DFT results

We ran PBE+U on Na$_{2}$Cr$_{2}$Al$_{2}$O$_{7}$ in Cc and found that its unit-cell edge length a is 5.549 Å, its b-axis lattice constant is 9.248 Å, its cell parameter along the c axis is 14.01 Å and its conventional unit-cell parameter β is 90.70 deg. When InGaAlAs$_{3}$ in Cm (+1% [001] uniaxial strain) is calculated with DFT-PBEsol, the unit-cell edge length a is 13.60 Å, the b-axis lattice constant is 4.091 Å, the cell parameter along the c axis is 5.867 Å, the ρ is 4.920 g/cm³, the mean nearest-neighbour distance is 2.482 Å and the shortest center-to-vertex distance in the As coordination polyhedron is 2.452 Å. When Ni$_{2}$AuAg in Pmm2 (-3% [100] uniaxial strain) is calculated with DFT-PBEsol, the unit-cell edge length a is 2.635 Å, the b-axis lattice constant is 4.345 Å, the cell parameter along the c axis is 4.776 Å, the ρ is 12.82 g/cm³, the mean nearest-neighbour distance is 2.635 Å and the shortest center-to-vertex distance in the Ag coordination polyhedron is 2.635 Å. We ran DFT-PBEsol on Sb$_{7}$Br$_{3}$ in C2/m (pressure: 3 GPa) and found that its unit-cell edge length a is 14.93 Å, its b-axis lattice constant is 5.638 Å, its cell parameter along the c axis is 6.853 Å, its ρ is 6.754 g/cm³, its mean nearest-neighbour distance is 2.823 Å and its ⟨d⟩ from the Sb site to its 8 NNs is 3.168 Å. When W$_{7}$Mo in P$\bar{4}$m2 (-1.5% [110] uniaxial strain) is calculated with DFT-r2SCAN, the unit-cell edge length a is 5.047 Å, the cell parameter along the c axis is 5.052 Å, the ρ is 17.85 g/cm³, the mean nearest-neighbour distance is 2.591 Å, the shortest center-to-vertex distance in the W coordination polyhedron is 2.523 Å and the first-shell W bond distance (max.) is 3.116 Å. We ran DFT-PBE on SmLa$_{2}$Co$_{11}$ in Immm and found that its unit-cell edge length a is 4.020 Å, its b-axis lattice constant is 9.481 Å and its cell parameter along the c axis is 11.94 Å. We ran DFT-PBE on ZrTiSi$_{2}$ in Pmn2$_{1}$ ((010) in-plane biaxial strain of +1%) and found that its unit-cell edge length a is 3.767 Å, its b-axis lattice constant is 6.712 Å, its cell parameter along the c axis is 5.236 Å, its ρ is 4.899 g/cm³, its mean nearest-neighbour distance is 2.561 Å and its shortest center-to-vertex distance in the Zr coordination polyhedron is 2.725 Å. We ran DFT-PBEsol on Cd$_{2}$Zn$_{6}$S$_{5}$Se$_{3}$ in P3m1 ((11$\bar{2}$0) in-plane biaxial strain of +0.5%) and found that its unit-cell edge length a is 3.937 Å, its cell parameter along the c axis is 26.14 Å, its ρ is 4.824 g/cm³, its mean nearest-neighbour distance is 2.382 Å, its shortest center-to-vertex distance in the Se coordination polyhedron is 2.430 Å and its first-shell Se bond distance (max.) is 2.614 Å. When CaPbTi$_{2}$O$_{6}$ in P4/mmm is calculated with DFT-PBEsol, the unit-cell edge length a is 5.494 Å, the cell parameter along the c axis is 3.882 Å, the ρ is 6.222 g/cm³ and the mean nearest-neighbour distance is 2.100 Å. When SnSi$_{3}$ in P$\bar{4}$m2 (+0.75% [110] uniaxial strain) is calculated with DFT-PBE, the unit-cell edge length a is 4.072 Å, the cell parameter along the c axis is 5.778 Å, the ρ is 3.519 g/cm³, the mean nearest-neighbour distance is 2.457 Å, the shortest center-to-vertex distance in the Si coordination polyhedron is 2.415 Å and the first-shell Si bond distance (max.) is 2.584 Å. When CaCo$_{4}$O$_{8}$ in R$\bar{3}$m (-1% [0001] uniaxial strain) is calculated with DFT-PBEsol, the unit-cell edge length a is 5.587 Å, the cell parameter along the c axis is 16.03 Å, the ρ is 4.643 g/cm³, the mean nearest-neighbour distance is 1.907 Å, the shortest center-to-vertex distance in the O coordination polyhedron is 1.857 Å and the first-shell O bond distance (max.) is 1.879 Å. When orthorhombic sodium tantalate in Pnma (pressure: 8 GPa) is calculated with DFT-PBEsol, the unit-cell edge length a is 5.447 Å, the b-axis lattice constant is 7.647 Å, the cell parameter along the c axis is 5.348 Å, the ρ is 7.513 g/cm³, the mean nearest-neighbour distance is 2.031 Å and the shortest center-to-vertex distance in the Na coordination polyhedron is 2.291 Å. In the lab, NaTaO3 (perovskite type, Pnma) at ambient pressure shows a density of 7.119 g/cm³ (X-ray cell volume). In the lab, NaTaO3 (perovskite, slightly distorted cubic, Pnma) shows a = 3.88 Å (298 K, pseudocubic cell, on the paper's own axes). We ran DFT-PBEsol on RuIrCo in P3m1 and found that its unit-cell edge length a is 2.642 Å, its cell parameter along the c axis is 6.331 Å, its ρ is 15.28 g/cm³ and its mean nearest-neighbour distance is 2.558 Å. When Fe$_{2}$PtNi in Cmmm is calculated with DFT-PBE, the unit-cell edge length a is 5.204 Å, the b-axis lattice constant is 7.406 Å, the cell parameter along the c axis is 2.654 Å, the ρ is 11.87 g/cm³ and the mean nearest-neighbour distance is 2.602 Å. We ran DFT-r2SCAN on MoP4Ta2W in Pmm2 (+1% uniaxial strain along [100]) and found that its unit-cell edge length a is 3.306 Å, its b-axis lattice constant is 6.485 Å, its cell parameter along the c axis is 5.659 Å, its ρ is 10.48 g/cm³, its mean nearest-neighbour distance is 2.478 Å and its shortest center-to-vertex distance in the Mo coordination polyhedron is 2.463 Å. We ran rev-vdW-DF2 on Ge$_{8}$SSe$_{7}$ in Pm (+2.4% [010] uniaxial strain) and found that its unit-cell edge length a is 8.524 Å, its b-axis lattice constant is 3.965 Å, its cell parameter along the c axis is 11.06 Å, its ρ is 5.180 g/cm³, its mean nearest-neighbour distance is 2.554 Å and its shortest center-to-vertex distance in the Se coordination polyhedron is 2.569 Å. We ran DFT-PBEsol on manganese niobate in P4$_{2}$/mnm (+0.8% [110] uniaxial strain) and found that its unit-cell edge length a is 4.757 Å, its cell parameter along the c axis is 9.181 Å, its ρ is 5.383 g/cm³, its mean nearest-neighbour distance is 2.001 Å, its shortest center-to-vertex distance in the O coordination polyhedron is 1.986 Å and its first-shell O bond distance (max.) is 2.132 Å. Measurements on unstrained MnNb2O6 (columbite, Pbcn) find a density of 5.27 g/cm³ (X-ray density). When BaCuCoAs$_{2}$ in F222 is calculated with DFT-PBE, the unit-cell edge length a is 5.841 Å, the b-axis lattice constant is 5.846 Å, the cell parameter along the c axis is 12.24 Å, the ρ is 6.512 g/cm³ and the mean nearest-neighbour distance is 2.616 Å. When Ag2Cu2Al in R3m (+2.4% uniaxial strain along [0001]) is calculated with DFT-PBEsol, the unit-cell edge length a is 2.766 Å, the cell parameter along the c axis is 32.82 Å, the ρ is 8.469 g/cm³, the mean nearest-neighbour distance is 2.618 Å, the shortest center-to-vertex distance in the Al coordination polyhedron is 2.565 Å and the first-shell Al bond distance (max.) is 2.809 Å. We ran DFT-PBE on SnSi5C4Ge2 in P3m1 and found that its unit-cell edge length a is 3.397 Å, its cell parameter along the c axis is 17.48 Å, its ρ is 4.303 g/cm³, its mean nearest-neighbour distance is 1.990 Å, its shortest center-to-vertex distance in the Sn coordination polyhedron is 2.130 Å and its first-shell Sn bond distance (max.) is 2.130 Å. When AlGeSiO$_{6}$ in P2 is calculated with DFT (LDA), the unit-cell edge length a is 5.200 Å, the b-axis lattice constant is 5.922 Å, the cell parameter along the c axis is 5.235 Å, the ρ is 2.614 g/cm³, the mean nearest-neighbour distance is 1.663 Å and the conventional unit-cell parameter β is 118.2 deg. When BST50 in P4/mmm is calculated with DFT-PBE, the unit-cell edge length a is 3.988 Å, the cell parameter along the c axis is 7.972 Å, the ρ is 5.456 g/cm³, the mean nearest-neighbour distance is 2.146 Å, the shortest center-to-vertex distance in the Ba coordination polyhedron is 2.820 Å and the first-shell Ba bond distance (max.) is 2.868 Å. When Mo2Ti2Si3Ge in Pm (-1% biaxial strain in the (001) plane) is calculated with DFT-PBEsol, the unit-cell edge length a is 5.057 Å, the b-axis lattice constant is 2.922 Å, the cell parameter along the c axis is 7.935 Å, the ρ is 6.296 g/cm³, the mean nearest-neighbour distance is 2.568 Å and the shortest center-to-vertex distance in the Ge coordination polyhedron is 2.597 Å. We ran DFT-PBEsol on Al4O5 in Cmcm (at 10 GPa) and found that its unit-cell edge length a is 2.953 Å, its b-axis lattice constant is 9.852 Å, its cell parameter along the c axis is 11.91 Å, its ρ is 3.602 g/cm³, its mean nearest-neighbour distance is 1.801 Å and its shortest center-to-vertex distance in the Al coordination polyhedron is 1.743 Å. We ran PBE+D3(BJ) on Hf$_{3}$Zr$_{2}$Se$_{10}$ in P$\bar{3}$m1 ((0001) in-plane biaxial strain of +1%) and found that its unit-cell edge length a is 3.765 Å, its cell parameter along the c axis is 30.20 Å, its ρ is 6.752 g/cm³, its mean nearest-neighbour distance is 2.684 Å, its shortest center-to-vertex distance in the Se coordination polyhedron is 2.679 Å and its first-shell Se bond distance (max.) is 2.690 Å. We ran DFT-r2SCAN on Ba$_{2}$ZrTiO$_{6}$ in Pmm2 (+0.75% [001] uniaxial strain) and found that its unit-cell edge length a is 4.111 Å, its b-axis lattice constant is 8.127 Å, its cell parameter along the c axis is 4.207 Å, its ρ is 6.022 g/cm³, its mean nearest-neighbour distance is 2.146 Å and its shortest center-to-vertex distance in the Ba coordination polyhedron is 2.826 Å. We ran DFT (LDA) on cadmium silicon arsenide in P3m1 (pressure: 3 GPa) and found that its unit-cell edge length a is 3.942 Å, its cell parameter along the c axis is 6.731 Å, its ρ is 5.321 g/cm³, its mean nearest-neighbour distance is 2.363 Å, its shortest center-to-vertex distance in the Cd coordination polyhedron is 2.493 Å and its first-shell Cd bond distance (max.) is 2.562 Å. As measured, CdSiAs2 (chalcopyrite, I-42d) at ambient pressure has a density of 5.12 g/cm³ (from lattice constants). We ran PBE+D3(BJ) on InGa$_{3}$Se$_{3}$S in P3m1 ((0001) in-plane biaxial strain of -2%) and found that its unit-cell edge length a is 3.712 Å, its cell parameter along the c axis is 16.19 Å, its ρ is 5.096 g/cm³, its mean nearest-neighbour distance is 2.471 Å, its shortest center-to-vertex distance in the In coordination polyhedron is 2.596 Å and its first-shell In bond distance (max.) is 2.613 Å. When ScBa$_{2}$Cu$_{3}$O$_{7}$ in Pmmm (pressure: 8 GPa) is calculated with DFT-PBEsol, the unit-cell edge length a is 3.673 Å, the b-axis lattice constant is 3.775 Å, the cell parameter along the c axis is 11.08 Å, the ρ is 6.725 g/cm³, the mean nearest-neighbour distance is 2.015 Å and the shortest center-to-vertex distance in the Cu coordination polyhedron is 1.842 Å. When beta-germanium nitride in P6$_{3}$/m ((0001) in-plane biaxial strain of +1%) is calculated with DFT-PBE, the unit-cell edge length a is 8.211 Å, the cell parameter along the c axis is 3.101 Å, the ρ is 5.024 g/cm³, the mean nearest-neighbour distance is 1.861 Å, the shortest center-to-vertex distance in the Ge coordination polyhedron is 1.861 Å and the first-shell Ge bond distance (max.) is 1.877 Å. In experiments on unstrained Ge3N4 (phase not stated), the density is 5.24 g/cm³ (298 K). In experiments on unstrained Ge3N4 (β, P63/m), a = 8.038, c = 3.074 Å. When Cd5ZnS5Se in P3m1 (at 1.5 GPa) is calculated with DFT-PBE, the unit-cell edge length a is 4.122 Å, the cell parameter along the c axis is 20.36 Å, the ρ is 4.806 g/cm³, the mean nearest-neighbour distance is 2.516 Å, the shortest center-to-vertex distance in the Zn coordination polyhedron is 2.460 Å and the first-shell Zn bond distance (max.) is 2.464 Å. We ran DFT (LDA) on zirconium titanate in Cmmm and found that its unit-cell edge length a is 6.593 Å, its b-axis lattice constant is 6.654 Å, its cell parameter along the c axis is 3.089 Å, its ρ is 4.977 g/cm³, its mean nearest-neighbour distance is 1.970 Å and its shortest center-to-vertex distance in the Ti coordination polyhedron is 1.935 Å. Measurements on ZrTiO4 (orthorhombic, Pbcn) find a density of 5.15 g/cm³ (theoretical density from unit cell).